monoclinic Sr3Al2Bi4 (C2/c); DFT-HSE06; computed band gap: 0.63 eV